{"compound": "HfZrO4", "space_group": "Pc", "system": "W on Hf's site next to a vacancy of O, polar orthorhombic phase, Hf and Zr in alternate (001) planes, charge +3, spin 1/2, on the O site with 2 Hf and 2 Zr at a mean 2.19 Å, about C1 symmetry, nucleus: Zr with 7 O at 2.03 to 2.32 Å, 3.4 Å from the atom with the most spin", "method": "PBEsol on HSE06 geometries", "remark": "not checked against measurements; the sign means little, as η is near 1", "⁹¹Zr nuclear quadrupole coupling constant (NQCC) [MHz]": 28.2}
{"compound": "AlSb (F-43m) with C replacing 3.12% of the Al atoms (5.4×10²⁰ cm⁻³)", "system": "periodic dopant array, charge state q = 0, cell fixed to the undoped r2SCAN+rVV10 lattice, no SOC", "method": "LAK on r2SCAN geometries", "remark": "not checked against measurements", "supercell magnetic moment per dopant atom [μ_B]": 0.87, "magnetisation projected onto the C atom [μ_B]": 0.09, "local magnetic moment on the neighbors of C [μ_B]": 0.30}
{"compound": "β-Ga2O3", "space_group": "C2/m", "system": "Ca on Ga's site next to a vacancy of Ga, on the Ga site with 4 O neighbours at a mean 1.84 Å and the Ga site with 4 O neighbours at a mean 1.84 Å, net spin 4 μB at charge +2 and 3 μB at charge +1, in a metastable form at charge +1", "method": "HSE06 hybrid DFT", "remark": "it has rearranged away from the named sites; one charge is never the lowest (negative U); the same atoms are lower as another defect; the spin is unsure; the carrier changes its orbital on the way; from an extrapolated curve; such barriers missed their lab check, and real ones can be far lower", "classical e⁻ capture barrier (CCD curve crossing, q_initial = +2) [eV]": 0.84, "Marcus-theory energy barrier to electron capture, initial charge +2 [eV]": 0.98}
{"compound": "α-cristobalite SiO2(101) with 4.9 single silanols per nm²", "system": "reaction O-Ru(C5H5)* + H2O → O-Ru(OH)* + CpH (co-reactant's ligand exchange; following O-H* + RuCp2 → O-Ru(C5H5)* + CpH; the grafted Ru is bonded to one O and one OH of the surface), 1.63 nm² cell", "method": "HSE06-D3(BJ)//r2SCAN+rVV10", "remark": "r2SCAN+rVV10 missed its lab check on barriers; a lower path may exist; a spin crossing wasn't calculated; the product has a lower form", "reverse barrier from an intermediate [eV]": 0.49}
{"compound": "the aqueous cleavage of the Si-Si bond of Si(SiH3)F2-SiH3 (a cluster model of silicon) by OH⁻", "system": "4 further explicit waters, etchant at 1 mol/L, an alternative to the lowest path found, associative path", "method": "PBE0-D3(BJ)/SMD//B3LYP-D4", "remark": "this method missed its lab check", "largest free energy barrier at 25 °C measured from the reactants or any preceding minimum [kJ/mol]": 39.9}
{"compound": "β-Ga2O3 (C2/m) with P on 1.67% of the Ga sites (6.3×10²⁰ cm⁻³)", "system": "periodic array of neutral dopants, site beside 4 O, at the undoped r2SCAN lattice, site symmetry m, no spin-orbit coupling", "method": "r2SCAN meta-GGA", "remark": "the same calculation in HSE06 missed its lab check", "Drude optical mass parallel to a for the undoped host bands rigidly filled with the same number of conduction electrons [m_e]": 0.470, "rigid-band electron optical mass along [010] of the dopant-free host at the same carrier concentration [m_e]": 0.454, "rigid-band optical effective mass of the undoped host along c* at the same electron density [m_e]": 0.448}
{"compound": "reaction chd* → cyclo[CH2CHCHCHCHCH]* + H* on Rh(111) precovered with 1.9 (EtCp) per nm²", "system": "1.57 nm² cell, chd: 1,3-cyclohexadiene", "method": "harmonic transition-state theory on rev-vdW-DF2", "remark": "this method missed its lab check on clean surfaces' barriers; may be too fast, as any rise to the separated fragments isn't counted", "log10 of the forward rate constant in s⁻¹ at 200 °C": 10.4, "log10 of the forward rate constant in s⁻¹ at 300 °C": 10.9, "log10 of the forward rate constant in s⁻¹ at 400 °C": 11.2}
{"compound": "Al3Sc", "space_group": "Pm-3m", "system": "L12 structure, under a constant hydrostatic pressure of 8 GPa, in shear on (111) along [11-2], other stresses relaxed, stress and strain counted from the hydrostatic state", "method": "r2SCAN meta-GGA", "remark": "not checked against measurements", "ideal shear strength (first maximum of the true stress) [GPa]": 9.07, "engineering shear strain γ at the ideal shear strength [%]": 19.5}